At the r2SCAN+rVV10 shifted to the HSE06 gap level, Rb2Li2HfTe4 (#21) shows a refractive index at long wavelengths of 2.24, an electronic permittivity of 5.04, a refractive index at 589 nm of 2.43, a birefringence at long wavelengths of 0.035, a birefringence at 589 nm of 0.059 and an onset of direct absorption at 1 per μm of 2.95 eV.
At the r2SCAN+rVV10 shifted to the HSE06 gap level, C10H14Cl2N2O2Pd (#2) shows a refractive index at long wavelengths of 1.75, an electronic permittivity of 3.06, a refractive index at 589 nm of 1.78, a birefringence at long wavelengths of 0.140, a birefringence at 589 nm of 0.149 and a Abbe number of 32.
According to r2SCAN shifted to the HSE06 gap, AgMnSe2 (#6) has a refractive index at long wavelengths of 3.38, an electronic permittivity of 11.4, a refractive index at 589 nm of 3.74, a birefringence at long wavelengths of 0.604, a birefringence at 589 nm of 0.567 and an onset of direct absorption at 1 per μm of 1.22 eV.
At the r2SCAN shifted to the HSE06 gap level, PbPu2O6 (#12) shows a refractive index at long wavelengths of 2.09, an electronic permittivity of 4.36, a refractive index at 589 nm of 2.17, a birefringence at long wavelengths of 0.367, a birefringence at 589 nm of 0.397 and a Abbe number of 16.
According to r2SCAN+rVV10 shifted to the HSE06 gap, GeO (#29) has a refractive index at long wavelengths of 2.24, an electronic permittivity of 5.01, a refractive index at 589 nm of 2.36, a birefringence at long wavelengths of 0.024, a birefringence at 589 nm of 0.018 and a Abbe number of 13. Experimentally, GeO (amorphous) has a refractive index of 1.78.
At the r2SCAN+rVV10 shifted to the HSE06 gap level, anti-Ruddlesden-Popper Ba4Sb2O shows a refractive index at long wavelengths of 2.83, an electronic permittivity of 8.02, a refractive index at 589 nm of 3.42, a birefringence at long wavelengths of 0.091, a birefringence at 589 nm of 0.390 and an onset of direct absorption at 1 per μm of 1.18 eV.
According to r2SCAN+rVV10 shifted to the HSE06 gap, KPtPaSe3 (#63) has a refractive index at long wavelengths of 2.96, an electronic permittivity of 8.79, a refractive index at 589 nm of 3.93, a birefringence at long wavelengths of 0.643, a birefringence at 589 nm of 2.139 and an onset of direct absorption at 1 per μm of 1.54 eV.
At the r2SCAN shifted to the HSE06 gap level, GdSbO4 (P21/c) shows a refractive index at long wavelengths of 1.97, an electronic permittivity of 3.90, a refractive index at 589 nm of 2.01, a birefringence at long wavelengths of 0.043, a birefringence at 589 nm of 0.044 and a Abbe number of 38.
According to r2SCAN+rVV10 shifted to the HSE06 gap, Na2AgBr3 (#71) has a refractive index at long wavelengths of 1.85, an electronic permittivity of 3.42, a refractive index at 589 nm of 1.89, a birefringence at long wavelengths of 0.028, a birefringence at 589 nm of 0.036 and a Abbe number of 29.
According to r2SCAN shifted to the HSE06 gap, melilite-type Ba2CdGe2O7 has a refractive index at long wavelengths of 1.75, an electronic permittivity of 3.05, a refractive index at 589 nm of 1.77, a birefringence at long wavelengths of 0.025, a birefringence at 589 nm of 0.025 and a Abbe number of 41.
At the r2SCAN shifted to the HSE06 gap level, Ba6Mg11F34 (#2) shows a refractive index at long wavelengths of 1.46, an electronic permittivity of 2.13, a refractive index at 589 nm of 1.47, a birefringence at long wavelengths of 0.007, a birefringence at 589 nm of 0.008 and a Abbe number of 110.
At the r2SCAN+rVV10 shifted to the HSE06 gap level, C6H16CaN14O10 (#2) shows a refractive index at long wavelengths of 1.83, an electronic permittivity of 3.35, a refractive index at 589 nm of 2.27, a birefringence at long wavelengths of 0.781, a birefringence at 589 nm of 1.735 and an onset of direct absorption at 1 per μm of 2.32 eV.